Simulation summary

PET-MAD-S 1.6 (machine-learned potential) run on In3GaTe4 in R-3m, (11-20) surface, 4.3 Å film finished: surface energy = 0.14 J/m²
EAM (force field) run on Co4Pt5Ni in P4/mmm finished: B0 = 231 GPa